Simulation summary

Compound & Space group & Method & Mean intraband plasma frequency [eV] \\
\hline
Y$_5$Hg$_2$Te$_2$ & Cmce, No. 64 & r2SCAN+rVV10, from the Fermi surface & 1.14 \\
Hf2B3 & Cmcm & r2SCAN, from the Fermi surface & 4.30 \\
TaRu4Ga3 & I4/mmm & r2SCAN, from the Fermi surface & 4.77 \\
ThFe2Al10 & Cmcm & r2SCAN, from the Fermi surface & 2.04 \\
Sc$_5$Ge$_4$ & Pnma, No. 62 & r2SCAN, from the Fermi surface & 2.04 \\
LaPd$_2$Si$_2$ & C2/c, No. 15 & r2SCAN, from the Fermi surface & 3.63 \\
MnP-type palladium monosilicide & - & r2SCAN, from the Fermi surface & 5.43 \\
β1-trinickel silicide & - & r2SCAN, from the Fermi surface & 1.96 \\
TaNiAs & Pnma, No. 62 & r2SCAN+rVV10, from the Fermi surface & 2.24 \\
Nb3Te2 & I4/mmm & r2SCAN, from the Fermi surface & 4.23 \\
Cs$_2$TlMgBr$_6$ & Fm$\bar{3}$m, No. 225 & r2SCAN+rVV10, from the Fermi surface & 1.61 \\
Al$_3$Si & Pm$\bar{3}$m, No. 221 & r2SCAN, from the Fermi surface & 11.97 \\